Crystal	Space group	Case	Method	Remark	Highest optical phonon frequency at Γ [cm-1]
IrCu2	P-3m1	-4.5% (0001) biaxial strain, out-of-plane dimension fixed	CHGNet 0.3.0 (machine-learned potential)	without LO-TO splitting	265
CoAuGa3	P3m1	-	MACE-MPA-0 (machine-learned potential)	without LO-TO splitting	219